First-principles data

| compound | space group | system | theory | remark | result |
|---|---|---|---|---|---|
| monoclinic Ga2O3 | - | C replacing O complexed with an O monovacancy, O sites with 3 Ga ligands, mean bond length 1.91 Å, and 4 Ga ligands, mean bond length 2.01 Å, net spin moment 0 μB when the charge is +2 and 1 μB when it is +1, metastable geometry at charge +2 | HISS | one charge is never the lowest (negative U); such barriers missed their lab check, and real ones can be far lower | height of the crossing point above the initial-state minimum in the configuration coordinate diagram, electron capture at q = +2 0.96 eV; activation barrier for capture of an electron at charge +2, Marcus model 0.93 eV |
| argutite (GeO2) | - | Cd replacing Ge, spin magnetic moments of 1 and 0 μB in charge states -1 and -2, respectively | HISS | from an extrapolated curve; such barriers missed their lab check, and real ones can be far lower | classical hole capture barrier at charge -2 from the configuration coordinate diagram 0.32 eV |
| θ-Al2O3 | - | Mg replacing Al, aluminum site having 6 oxygen neighbours, mean distance 1.93 Å, excess of spin-up over spin-down worth 1 μB at charge 0 and 0 μB at charge -1 | HISS | from an extrapolated curve; such barriers missed their lab check, and real ones can be far lower | classical hole capture barrier at charge -1 from the configuration coordinate diagram 0.01 eV; hole capture barrier from Marcus theory (initial charge state -1) 0.02 eV |
| 3C-SiC | F-43m | native Si interstitial, spin magnetic moments of 1 and 0 μB in charge states +1 and 0, respectively | HISS | one charge is never the lowest (negative U); from an extrapolated curve; such barriers missed their lab check, and real ones can be far lower | classical hole capture barrier at charge 0 from the configuration coordinate diagram 1.73 eV |
| tetragonal SrTiO3 | - | Os replacing Ti, spin magnetic moments of 2 and 1 μB in charge states 0 and -1, respectively | HSE06 hybrid DFT | the carrier changes its orbital on the way; depends on the cell's size; may include a distortion of the host itself; such barriers missed their lab check, and real ones can be far lower | height of the crossing point above the initial-state minimum in the configuration coordinate diagram, electron capture at q = 0 0.02 eV; activation barrier for capture of an electron at charge 0, Marcus model 0.02 eV; hole capture barrier from Marcus theory (initial charge state -1) 1.63 eV |
| m-HfO2 | - | Lu replacing Hf complexed with Lu replacing Hf, net magnetization 0 μB (q = 0), 1 μB (q = -1), metastable geometry for q = -1 | r2SCAN meta-GGA | one charge is never the lowest (negative U); the carrier changes its orbital on the way; one vibration describes it poorly; the host also self-traps holes; from an extrapolated curve; such barriers missed their lab check, and real ones can be far lower | classical hole capture barrier at charge -1 from the configuration coordinate diagram 1.03 eV; hole capture barrier from Marcus theory (initial charge state -1) 0.77 eV |
| ordered Hf0.5Zr0.5O2 | Pc | Y replacing Zr, spin magnetic moments of 1 and 0 μB in charge states 0 and -1, respectively | HISS | the same atoms are lower as another defect; the carrier changes its orbital on the way; the host also self-traps holes; from an extrapolated curve; such barriers missed their lab check, and real ones can be far lower | classical hole capture barrier at charge -1 from the configuration coordinate diagram 0.01 eV |
| wurtzite AlN | - | Mn replacing Al, spin magnetic moments of 2 and 3 μB in charge states +2 and +1, respectively | r2SCAN meta-GGA | the carrier changes its orbital on the way; such barriers missed their lab check, and real ones can be far lower | classical hole capture barrier at charge +1 from the configuration coordinate diagram 0.01 eV; hole capture barrier from Marcus theory (initial charge state +1) 0.01 eV |
| rutile TiO2 | - | Ni replacing Ti, spin magnetic moments of 0 and 1 μB in charge states 0 and -1, respectively | HISS | the same atoms are lower as another defect; the spin is unsure; a lower electronic state was found; depends on the cell's size; the host also self-traps holes; such barriers missed their lab check, and real ones can be far lower | classical hole capture barrier at charge -1 from the configuration coordinate diagram 0.07 eV; hole capture barrier from Marcus theory (initial charge state -1) 0.07 eV |
| wurtzite GaN | - | Be replacing Ga complexed with a Ga monovacancy, spin magnetic moments of 2 and 1 μB in charge states -2 and -3, respectively | DD-r2SCAN | the pair isn't bound at some charges; from an extrapolated curve; such barriers missed their lab check, and real ones can be far lower | classical hole capture barrier at charge -3 from the configuration coordinate diagram 1.89 eV |
| diamond cubic Si | - | Pt at a substitutional site complexed with the Li interstitial, spin magnetic moments of 0 and 1 μB in charge states +1 and 0, respectively | HSE06 hybrid DFT | the spin is unsure; from an extrapolated curve; such barriers missed their lab check, and real ones can be far lower | height of the crossing point above the initial-state minimum in the configuration coordinate diagram, electron capture at q = +1 0.81 eV |
| hexagonal La2O3 | P-3m1 | Sr replacing La, spin magnetic moments of 1 and 0 μB in charge states 0 and -1, respectively | HSE06 hybrid DFT | the same atoms are lower as another defect; the host also self-traps holes; from an extrapolated curve; such barriers missed their lab check, and real ones can be far lower | classical hole capture barrier at charge -1 from the configuration coordinate diagram 0.07 eV; hole capture barrier from Marcus theory (initial charge state -1) 0.07 eV |
| c-In2O3 | - | N replacing O, spin magnetic moments of 0 and 1 μB in charge states +1 and 0, respectively | DD-r2SCAN | one charge is never the lowest (negative U); a lower electronic state was found; one vibration describes it poorly; from an extrapolated curve; such barriers missed their lab check, and real ones can be far lower | height of the crossing point above the initial-state minimum in the configuration coordinate diagram, electron capture at q = +1 0.44 eV |
| α-quartz SiO2 | - | F replacing O complexed with Mg replacing Si, spin magnetic moments of 1 and 0 μB in charge states 0 and -1, respectively | HSE06 hybrid DFT | the carrier changes its orbital on the way; such barriers missed their lab check, and real ones can be far lower | height of the crossing point above the initial-state minimum in the configuration coordinate diagram, electron capture at q = 0 2.05 eV |
| c-BN | - | vanadium replacing B, spin magnetic moments of 1 and 2 μB in charge states +1 and 0, respectively | r2SCAN meta-GGA | such barriers missed their lab check, and real ones can be far lower | classical hole capture barrier at charge 0 from the configuration coordinate diagram 0.70 eV; hole capture barrier from Marcus theory (initial charge state 0) 0.59 eV |
| InGaZnO4 | P2/m | Li replacing Zn complexed with the F interstitial, ordered cations, spin moment of 4 μB in the +2 charge state and 3 μB in the +1 charge state | HISS | the same atoms are lower as another defect; such barriers missed their lab check, and real ones can be far lower | classical hole capture barrier at charge +1 from the configuration coordinate diagram 0.14 eV |
| Si2N2O | Cmc21 | Bi on Si's site, net spin 1 μB at charge 0 and 0 μB at charge -1 | HISS | such barriers missed their lab check, and real ones can be far lower | classical hole capture barrier at charge -1 from the configuration coordinate diagram 1.15 eV; hole capture barrier from Marcus theory (initial charge state -1) 0.64 eV |
| zinc blende CdTe | F-43m | Pd replacing Cd, spin magnetic moments of 2 and 1 μB in charge states 0 and -1, respectively | r2SCAN meta-GGA | from an extrapolated curve; such barriers missed their lab check, and real ones can be far lower | height of the crossing point above the initial-state minimum in the configuration coordinate diagram, electron capture at q = 0 0.19 eV; classical hole capture barrier at charge -1 from the configuration coordinate diagram 0.43 eV |
| CuAu-type In0.5Ga0.5As | - | Ti replacing Ga, spin magnetic moments of 0 and 1 μB in charge states +1 and 0, respectively | HISS | a lower electronic state was found; one charge would lose its carrier to a band; such barriers missed their lab check, and real ones can be far lower | height of the crossing point above the initial-state minimum in the configuration coordinate diagram, electron capture at q = +1 0.89 eV; activation barrier for capture of an electron at charge +1, Marcus model 0.85 eV; classical hole capture barrier at charge 0 from the configuration coordinate diagram 0.09 eV; hole capture barrier from Marcus theory (initial charge state 0) 0.09 eV |
| zinc blende GaP | - | Ag replacing Ga, spin magnetic moments of 3 and 2 μB in charge states +1 and 0, respectively | HISS | the spin is unsure; such barriers missed their lab check, and real ones can be far lower | classical hole capture barrier at charge 0 from the configuration coordinate diagram 0.00 eV; hole capture barrier from Marcus theory (initial charge state 0) 0.00 eV |
| diamond-cubic Ge | Fd-3m | As at a substitutional site complexed with Bi at a substitutional site, spin magnetic moments of 0 and 1 μB in charge states +2 and +1, respectively | HISS | one charge is never the lowest (negative U); the pair isn't bound at some charges; from an extrapolated curve; such barriers missed their lab check, and real ones can be far lower | height of the crossing point above the initial-state minimum in the configuration coordinate diagram, electron capture at q = +2 0.39 eV; activation barrier for capture of an electron at charge +2, Marcus model 0.16 eV; hole capture barrier from Marcus theory (initial charge state +1) 0.36 eV |
| α-BeO | - | B replacing Be, spin magnetic moments of 0 and 1 μB in charge states +1 and 0, respectively | r2SCAN meta-GGA | one charge is never the lowest (negative U); one vibration describes it poorly; such barriers missed their lab check, and real ones can be far lower | classical hole capture barrier at charge 0 from the configuration coordinate diagram 2.36 eV |
| beta-Si3N4 | P63/m | interstitial H next to interstitial H, net spin 1 μB at charge -1 and 0 μB at charge -2, in a metastable form at charge -1 | HSE06 hybrid DFT | one charge is never the lowest (negative U); the pair isn't bound at some charges; such barriers missed their lab check, and real ones can be far lower | height of the crossing point above the initial-state minimum in the configuration coordinate diagram, electron capture at q = -1 0.34 eV; activation barrier for capture of an electron at charge -1, Marcus model 0.75 eV; classical hole capture barrier at charge -2 from the configuration coordinate diagram 1.62 eV; hole capture barrier from Marcus theory (initial charge state -2) 0.28 eV |
| cubic BAs | F-43m | Cu on B's site, net spin 2 μB at charge 0 and 1 μB at charge -1 | DD-r2SCAN | the spin is unsure; from an extrapolated curve; such barriers missed their lab check, and real ones can be far lower | classical hole capture barrier at charge -1 from the configuration coordinate diagram 0.49 eV |
| ZnTe | F-43m | vacancy of Zn, net spin 1 μB at charge -1 and 0 μB at charge -2 | HISS | from an extrapolated curve; such barriers missed their lab check, and real ones can be far lower | classical hole capture barrier at charge -2 from the configuration coordinate diagram 0.25 eV; hole capture barrier from Marcus theory (initial charge state -2) 0.12 eV |
| monoclinic ZrO2 | P21/c | Pt replacing Zr, spin magnetic moments of 0 and 1 μB in charge states 0 and -1, respectively | DD-r2SCAN | one charge is never the lowest (negative U); the host also self-traps holes; such barriers missed their lab check, and real ones can be far lower | classical hole capture barrier at charge -1 from the configuration coordinate diagram 0.85 eV; hole capture barrier from Marcus theory (initial charge state -1) 0.75 eV |
| zinc blende InP | - | Ru replacing In, spin magnetic moments of 1 and 2 μB in charge states 0 and -1, respectively | DD-r2SCAN | from an extrapolated curve; such barriers missed their lab check, and real ones can be far lower | classical hole capture barrier at charge -1 from the configuration coordinate diagram 1.79 eV |